Simulation summary

crystal, space group, case, functional, remark, result
H_i near the Al₂O₃/4H-SiC(0001) interface, -, "4.8 Å into the 4H-SiC from interface 2, the C face, (000-1), of 4H-SiC against Al2O3, bonded to 1 C + 1 Si at charge +1, bonded to 3 Si at charge -1", HISS, one site in one model; a metastable level in HSE06; the same calculation in HSE06 missed its lab check, transition level above valence band of 4H-SiC (+1/0) 2.77 eV; transition level above valence band of 4H-SiC (0/-1) 1.48 eV
amorphous In-Ga-Zn oxide (In:Ga:Zn = 2:1:1), -, "O atom (bonded to 2 In and 1 Zn; 3.95 Å from the defect) at an O vacancy holding one H (charge -1; as H on metal; the missing O was bonded to 1 In, 1 Ga and 1 Zn; nearest metals In at 2.2 Å, In at 2.6 Å, Ga at 3.3 Å, Zn at 3.6 Å and Ga at 3.8 Å)", HSE06 on r²SCAN geometries, "such values missed their lab check; a learned potential made the glass; it may ionize in a larger cell; metals trap two of the electrons, and in HSE06 such forms are almost never as stable as charge +1; includes a lasting rearrangement of the glass", quadrupole coupling C_Q of ¹⁷O 5.17 MHz
gaseous CuCl(py), -, name: chloro(pyridine)copper, PBE0-D3(BJ)//ωB97X-D3(BJ), not checked against measurements; the double hybrid and the other functionals disagree, vertical ionization energy 8.36 eV; adiabatic ionization energy 8.28 eV
amorphous SiO₂ surface bearing 4.1 OH groups per nm², -, "tricarbonyl(2,3-dimethylbutadiene)ruthenium adsorbed on a full inhibitor layer of butylphosphonic acid (bound by BuPO3H2 + OH* → PC4H10O3* + H2O; 3.4 per nm²), 1.45 nm² periodic slab model", HSE06-D3(BJ)//r²SCAN+rVV10, not checked against measurements; one patch of a glass that a learned potential made; the slab has a lower form, molecular adsorption energy (negative if bound) -0.76 eV
Na₂Si₂O₅ glass, -, "reaction Si-O + H2O → Si-OH + H-O of one molecule with one Si-O bond, single representative site, bond length 1.56 Å, nearest neighbors 4 O for the attacked Si and 1 Si and 3 Na for the leaving O, whose other bonds lie at 112°, 113° and 144° to the breaking bond", r²SCAN+rVV10, a learned potential made the glass; other bonds change too; includes a lasting rearrangement of the glass, zero-point correction to the energy of the molecule beside the bond before it reacts (relative to the free gas and the empty glass) 0.10 eV
reaction CH₃CHC(O)CHC* + O* → CH₂CHC(O)CHC* + OH* on the Ru(0001) surface, -, -, r²SCAN+rVV10//rev-vdW-DF2, the same calculation in rev-vdW-DF2 missed its lab check, activation barrier from the separately adsorbed reactants 1.62 eV
the aqueous equilibrium [FeCl2(H2O)4]⁺ + Cl⁻ ⇌ [FeCl3(H2O)3] + H2O, -, -, ωB97M-V/SMD//B3LYP-D4 with no outer waters, this method missed its lab check; the method's mean absolute error on like measurements is 8.1 log units, log10 of the binding constant at 25 °C 9.9; standard Gibbs energy of reaction at 25 °C -56.7 kJ/mol
clean monoclinic HfO₂(001) surface, -, "etch step PF3(g) → F (on 2 Hf) + PF2 (on 1 Hf and 1 O) (PF3 breaking its P-F bond), in-plane supercell area: 1.06 nm2", transition-state theory on RPBE//r²SCAN+rVV10, "not checked against measurements; the surface is metastable, as it has a lower form", "log10 of the rate of crossing the barrier in s⁻¹ (from the gas at 1 Torr, per free site, 600 °C) -1.2"
gaseous CF2Br2, -, name: dibromodifluoromethane, ωB97X-D3(BJ), -, zero-point energy 0.330 eV; lowest harmonic wavenumber 169 cm-1; highest harmonic wavenumber 1179 cm-1
Mo(110) with adsorbed AlH₃(N(CH₃)₃), -, -, rev-vdW-DF2, "some starts fell apart, so it may be short-lived", zero-point energy change on adsorption 0.04 eV; net Bader charge on the adsorbate 0.00 e; work function change on adsorption (one adsorbate per 1.12 nm²) -1.88 eV; highest harmonic wavenumber of the adsorbate 3047 cm-1
gas-phase reaction SiCl(CH3)3 + Si(OOH)(OSiH3)3 → Si(CH3)3(OOSi(OSiH3)3) + HCl, -, second reactant: a molecular model of a hydroperoxide; surface modeled: silica, transition-state theory with Eckart tunneling on ωB97M-V//ωB97X-D3(BJ), not checked against measurements, "log10 of the reaction probability per collision (100 °C, high-pressure limit) -21.0; log10 of the reaction probability per collision (200 °C, high-pressure limit) -18.1; log10 of the reaction probability per collision (300 °C, high-pressure limit) -16.2; log10 of the reaction probability per collision (400 °C, high-pressure limit) -14.9"
aqueous etch step in which H₃PO₄ cleaves the Si-O bond of Si(OH)₂-O in the ring cluster Si(OH)₂O(SiH₂O)₂ used to model strained SiO₂, -, "explicit solvation by 3 further H2O, 1 mol dm⁻³ etchant, by an associative mechanism", B3LYP-D4/C-PCM, this method missed its lab check, Gibbs energy rise at 25 °C (between the two points that set ωB97M-V's barrier) 64.4 kJ/mol
bare W(110) slab, -, "reaction Zr(NMe2)4 → Zr(NMe2)3* + NMe2* (Zr(NMe2)4 = tetrakis(dimethylamido)zirconium) at a full inhibitor layer of butanethiol (bound by BuSH → C4H9* + S* + ½ H2; 2.7 per nm²), 1.48 nm² periodic slab model", rev-vdW-DF2//r²SCAN+rVV10, "not checked against measurements; from a constrained structure, not a true saddle; the inhibitors move aside, over an unknown barrier; the top may be a constrained point on the way into the layer", "transition-state energy (relative to the separated reactants) 0.45 eV; activation barrier (from the adsorbed state) 0.96 eV; shift of the transition-state energy by the inhibitor (inhibited less uninhibited surface, each at its best site) 3.61 eV"
"AlN(101̄0) surface carrying 8.6 adsorbed hydrogen atoms per nm², with no adsorbates beforehand", -, in-plane supercell area: 0.93 nm2, r²SCAN+rVV10, -, highest occupied level of the slab's upper half (relative to vacuum) -6.79 eV; lowest unoccupied level of the slab's upper half (relative to vacuum) -2.43 eV
hydrolytic Ta–N bond cleavage with H₃O⁺ in acidic aqueous solution (oxidised tantalum nitride surface modelled as a TaO(OH)₂-NHTaO(OH)₂ cluster), -, "explicit solvation by 3 extra waters, 1 molar etchant, hydrolytic mechanism", r²SCAN-D4/SMD//B3LYP-D4, "this method missed its lab check; includes the metal's uptake of water; the metal may hold too few waters; forms with a further bridge, which can be much lower, were left out", "Gibbs energy of the reactant complex relative to the separated reactants (25 °C) -97.7 kJ/mol; Gibbs energy of the transition state relative to the separated reactants (Ta-N breaks, 25 °C) -57.7 kJ/mol; Gibbs energy of the product complex relative to the separated reactants (25 °C) -120.0 kJ/mol"
Ir(111) (clean surface), -, "surface Ir atom (bonded to 9 Ir, and to C and W of the adsorbate; 0.2 Å above the adsorbate-free surface's top heavy atom) beside reacted W(CO)6 (split into C4O4W (on Ir) and 2 × CO (on Ir)), θ = 0.98 nm⁻²", r²SCAN on r²SCAN+rVV10 geometries, other products may be lower, "Bader charge of Ir (ground state) -0.05 e; Bader charge of Ir (with the core hole, counting its charge) -0.20 e"
the gas-phase reaction AlH2(OEt) → AlH2 + OEt, -, -, a collision-limit estimate on ωB97M-V//PBE0-D3(BJ), not checked against measurements, log10 of an upper bound on the high-pressure rate constant in s⁻¹ (200 °C) -34.8; log10 of an upper bound on the high-pressure rate constant in s⁻¹ (300 °C) -25.5; log10 of an upper bound on the high-pressure rate constant in s⁻¹ (400 °C) -19.0
Al₃Nb, No. 139, "Fᵢ center, TiAl3 prototype, Pearson symbol tI8", GGA-PBEsol, not checked against measurements, "formation energy relative to that of F's most stable site (extreme Al-rich limit, where a native defect costs no energy) 2.48 eV; formation energy relative to that of F's most stable site (extreme Nb-rich limit, where a native defect costs no energy) 0.00 eV; formation energy relative to that of F's most stable site (chemical potentials midway between their two extremes) 0.94 eV"
the gas-phase reaction [GeF2]2 → 2 GeF2, -, -, a collision-limit estimate on ωB97M-V//PBE0-D3(BJ), not checked against measurements, log10 of an upper bound on the high-pressure rate constant in s⁻¹ (200 °C) 7.7; log10 of an upper bound on the high-pressure rate constant in s⁻¹ (300 °C) 9.5; log10 of an upper bound on the high-pressure rate constant in s⁻¹ (400 °C) 10.7
AlH₂(CH₂CHCH₂) adsorbed on the Al/Co termination of CoAl(110), -, -, rev-vdW-DF2, "some starts fell apart, so it may be short-lived", zero-point energy change on adsorption 0 eV; net Bader charge on the adsorbate 0.40 e; work function change on adsorption (one adsorbate per 0.91 nm²) -0.56 eV; highest harmonic wavenumber of the adsorbate 3132 cm-1
amorphous Si3N4 with 4.3 NH2 and 4.3 NH per nm², -, "reaction [C2H3O2]* + WF6 → F* + [C2H3O2]WF5 at a full inhibitor layer of acetic acid (bound by AcOH + NH2* → C2H3O2* + NH3; 4.3 per nm²), less one molecule per cell,, 1.16 nm² cell, gas at 10 Pa", transition-state theory on HSE06-D3(BJ)//r²SCAN+rVV10, not checked against measurements; a higher saddle may lie on the way; an unconfirmed saddle; its edge-sharing tetrahedra may be unusually reactive; one patch of a glass that a learned potential made; the by-product is still bonded; the slab has a lower form; with estimated vibrations, "log10 of the net rate per site in s⁻¹, ignoring competing reactions (250 °C) -10.6; log10 of the net rate per site in s⁻¹, ignoring competing reactions (400 °C) -8.3; log10 of the net rate per site in s⁻¹, ignoring competing reactions (550 °C) -6.8"
gaseous C2F6, -, name: hexafluoroethane, ωB97M-V//ωB97X-D3(BJ), -, change in the cation's energy on relaxing from the neutral's geometry -1.71 eV
antipolar orthorhombic Pbca ZrO₂ with a gallium cation fraction of 6.25% and a compensating oxygen-vacancy concentration of 1.56% of O sites, -, "unstressed, disorder represented by a single Zr₃₀Ga₂O₆₃ quasirandom cell", LDA, not checked against measurements, shortest edge of the pseudocubic cell 4.978 Å; middle edge of the pseudocubic cell 5.030 Å; longest edge of the pseudocubic cell 5.189 Å
CHC(O)CF₂O on the (111) surface of copper, -, -, rev-vdW-DF2, this method missed its lab check, "formation energy (against CH4(g), H2O(g), HF(g) and H2(g)) 5.93 eV"
gaseous Cu(acac)(OH2), -, acac: acetylacetonato, PBE0-D3(BJ), -, dipole moment 2.43 D; HOMO energy -5.29 eV; calculated HOMO-LUMO gap 4.46 eV; zero-point energy 362.0 kJ/mol; standard entropy at 298 K 453 J/(mol K); harmonic wavenumber of the strongest infrared band 1653 cm-1
"gas-phase electron–RuBr(CO)₃ collision process yielding the Ru(CO)₃⁺ fragment ion, a neutral Br atom and 2 free electrons", -, -, CCSD(T)//ωB97X-D3(BJ), not checked against measurements, thermochemical threshold energy at 0 K 10.49 eV
wurtzite Al₀.₆₇Sc₀.₃₃N containing 8.33 at.% gallium relative to total cations, -, "(0001) film, -1% biaxial strain, Al₂₈Sc₁₆Ga₄N₄₈ SQS cell, homogeneous polarization switching via the h-BN-like structure", GGA-PBEsol, not checked against measurements, "switching barrier 272.9 meV per formula unit; energy of the reversed state relative to the start, with the dopants left in place 1.7 meV per formula unit"
single Ga-for-Mo substitution 0.1 Å deep in the Mo/Si-terminated (110) slab of tetragonal MoSi₂, -, -, rev-vdW-DF2, -, height of Ga above the clean surface's top atoms 0.07 Å; displacement of Ga from the lattice site 0.17 Å; distance from Ga to the nearest Si 2.70 Å; distance from Ga to the nearest Mo 3.25 Å; Bader charge of Ga 0.13 e; largest displacement of a host atom 0.11 Å
Al₃Zr, No. 139, "Zr(Al) center, DO23 phase, 4-fold site with -4m2 symmetry", PBEsol + dilute-defect thermodynamics with r²SCAN vibrations, not checked against measurements, log10 of the equilibrium concentration per lattice site at 400 °C (stoichiometric crystal) -14.1; log10 of the equilibrium concentration per lattice site at 400 °C (0.2 at.% excess Al) -24.2; log10 of the equilibrium concentration per lattice site at 400 °C (0.2 at.% excess Zr) -5.2
alpha-Al₂O₃, -, "Mo(Al) center, neutral defect with 3 unpaired electrons, concentration 1 × 10²⁰ cm⁻³, directionally averaged", PBEsol (partly with r²SCAN force constants) + T-matrix and Boltzmann transport, the same calculation in r2SCAN missed its lab check; leaves out scattering by the defect's spin or reorientation, lattice thermal conductivity at 300 K (free paths limited by boundaries to 20 nm) 10.8 W/(m K); lattice thermal conductivity at 300 K (free paths limited by boundaries to 100 nm) 16.6 W/(m K); lattice thermal conductivity at 300 K (free paths limited by boundaries to 1000 nm) 23.8 W/(m K)
rutile TiO₂, No. 136, "Cl(O) center, growth conditions chosen to minimise the dopant's formation energy, chemical potentials of -1.72 eV (Cl) and -3.71 eV (O) referenced to the elements", r²SCAN with HSE06 band edges, not converged with the cell's size; not checked against measurements, formation energy with Fermi level at valence band top (charge +1) -1.18 eV; formation energy with Fermi level in mid gap 0.51 eV
self-trapped holes (a peroxide at charge +2) in amorphous In-Ga oxide (In:Ga = 1:2), -, "on atoms within a few Å of an O site at the top of the valence band, originally bonded to Ga at 1.95 Å, In at 2.14 Å, In at 2.23 Å", HSE06 (relaxed in HSE06), "a learned potential made the glass; not checked against measurements, and a related check on crystals missed; one site in one model", transition level below conduction band (+2/0) 1.52 eV; transition level below conduction band (+2/+1) 1.27 eV; transition level below conduction band (+1/0) 1.77 eV; transition level above valence band (+2/0) 1.42 eV; transition level above valence band (+2/+1) 1.67 eV; transition level above valence band (+1/0) 1.17 eV